Within r²SCAN, a Ga atom (bonded to 4 O; 3.10 Å from the defect) at an O vacancy (charge +2; the missing O was bonded to 1 In, 1 Ga and 2 Zn; nearest metals Zn at 2.1 Å, Zn at 2.3 Å, In at 2.5 Å, Zn at 3.0 Å and Ga at 3.1 Å) in non-crystalline InGaZnO4 formed by cooling at 3 kelvin per picosecond (remark: such values missed their lab check; a learned potential made the glass; includes a lasting rearrangement of the glass) is found to have a ⁷¹Ga quadrupole coupling C_Q (eQV_zz/h) of -21.3 MHz and a quadrupole asymmetry parameter η of 0.58.